First-principles data

V16Si16As15Te (P4mm) | r²SCAN | calculated density: 6.04 g/cm3 | formation energy with respect to competing phases: 35 meV atom⁻¹ | cohesive energy (E_coh): 4.49 eV atom⁻¹ | density of states at the Fermi level: 0.19 per eV per atom
BaAuC₈ (Pmmm, No. 47) | r2SCAN+rVV10 | calculated density: 5.62 g/cm3 | formation energy with respect to competing phases: 60 meV atom⁻¹ | cohesive energy (E_coh): 6.89 eV atom⁻¹ | density of states at the Fermi level: 0.18 per eV per atom
MgGa2SiAs4 (I-42m) | r2SCAN+rVV10 | calculated density: 4.46 g/cm3 | formation energy with respect to competing phases: 15 meV atom⁻¹ | cohesive energy (E_coh): 3.53 eV atom⁻¹
Cs₂BaF₄ (I4/mmm, No. 139) | r²SCAN | calculated density: 4.18 g/cm3 | formation energy with respect to competing phases: 81 meV atom⁻¹ | cohesive energy (E_coh): 4.33 eV atom⁻¹
BeGeN2 (Pbam) | r²SCAN | calculated density: 4.89 g/cm3 | formation energy with respect to competing phases: 9 meV atom⁻¹ | cohesive energy (E_coh): 5.07 eV atom⁻¹
titanium oxynitrate (P3₁, No. 144) | r2SCAN+U+rVV10 | calculated density: 3.03 g/cm3 | formation energy with respect to competing phases: 96 meV atom⁻¹
Nb₂B₃Sb (Cmcm, No. 63) | r2SCAN+rVV10 | calculated density: 7.16 g/cm3 | cohesive energy (E_coh): 6.48 eV atom⁻¹ | density of states at the Fermi level: 0.244 per eV per atom
dysprosium oxide fluoride (R3̄m, No. 166) | r²SCAN | calculated density: 8.40 g/cm3 | formation energy with respect to competing phases: -34 meV atom⁻¹; vs expt.: DyOF (phase not stated): density = 8.18 g/cm³
Ca₂FeScO₆ (P2₁/c, No. 14) | r2SCAN+U | calculated density: 4.10 g/cm3
Cs₂CaMgF₆ (Pm3̄m, No. 221) | r2SCAN+rVV10 | calculated density: 4.54 g/cm3 | formation energy with respect to competing phases: 28 meV atom⁻¹ | cohesive energy (E_coh): 4.74 eV atom⁻¹
CeSiO4 (I41/amd) | r²SCAN | calculated density: 5.06 g/cm3 | formation energy with respect to competing phases: 22 meV atom⁻¹ | cohesive energy (E_coh): 6.68 eV atom⁻¹
CsPt₄SiTe₂ (P4/mmm, No. 123) | r²SCAN | calculated density: 10.56 g/cm3 | formation energy with respect to competing phases: 170 meV atom⁻¹ | cohesive energy (E_coh): 4.63 eV atom⁻¹ | density of states at the Fermi level: 0.48 per eV per atom
LuAcS3 (Pnma) | r2SCAN+rVV10 | calculated density: 6.58 g/cm3 | formation energy with respect to competing phases: -29 meV atom⁻¹ | cohesive energy (E_coh): 6.03 eV atom⁻¹
MgCrZr2N4 (I4/mmm) | r²SCAN | calculated density: 5.92 g/cm3 | cohesive energy (E_coh): 5.94 eV atom⁻¹ | density of states at the Fermi level: 0.207 per eV per atom
CoVO₄ (Cmcm, No. 63) | r2SCAN+U | calculated density: 4.52 g/cm3 | formation energy with respect to competing phases: 39 meV atom⁻¹
ZnGa₂GeN₄ (P4̄2m, No. 111) | r²SCAN | calculated density: 6.12 g/cm3 | formation energy with respect to competing phases: 30 meV atom⁻¹ | cohesive energy (E_coh): 4.24 eV atom⁻¹
Sc₃GeS₂ (I4/mmm, No. 139) | r²SCAN | calculated density: 3.98 g/cm3 | formation energy with respect to competing phases: 29 meV atom⁻¹ | cohesive energy (E_coh): 5.38 eV atom⁻¹ | density of states at the Fermi level: 0.34 per eV per atom
TiRu4Ga5 (P-3m1) | r²SCAN | calculated density: 8.50 g/cm3 | formation energy with respect to competing phases: 252 meV atom⁻¹ | cohesive energy (E_coh): 4.69 eV atom⁻¹ | density of states at the Fermi level: 0.68 per eV per atom
LiTb₄Ni (Cmc2₁, No. 36) | r²SCAN | calculated density: 7.42 g/cm3 | density of states at the Fermi level: 0.71 per eV per atom
cubic perovskite caesium lead chloride | r²SCAN | calculated density: 4.06 g/cm3 | formation energy with respect to competing phases: 14 meV atom⁻¹ | cohesive energy (E_coh): 3.25 eV atom⁻¹; vs expt.: density = 4.168 g/cm³ (cubic perovskite, 323 K, X-ray)
PtSnGe (Cmce, No. 64) | r²SCAN | calculated density: 10.90 g/cm3 | formation energy with respect to competing phases: 120 meV atom⁻¹ | cohesive energy (E_coh): 4.56 eV atom⁻¹ | density of states at the Fermi level: 0.29 per eV per atom
RaTiO₃ (P6₃/mmc, No. 194) | r2SCAN+rVV10 | calculated density: 7.84 g/cm3 | formation energy with respect to competing phases: -44 meV atom⁻¹ | cohesive energy (E_coh): 6.41 eV atom⁻¹
ZrCoGaAl₄ (P4/mmm, No. 123) | r²SCAN | calculated density: 4.91 g/cm3 | formation energy with respect to competing phases: 4 meV atom⁻¹ | cohesive energy (E_coh): 4.44 eV atom⁻¹ | density of states at the Fermi level: 0.27 per eV per atom
Cs₄MgS₃ (P1̄, No. 2) | r2SCAN+rVV10 | calculated density: 3.66 g/cm3 | formation energy with respect to competing phases: 59 meV atom⁻¹ | cohesive energy (E_coh): 3.16 eV atom⁻¹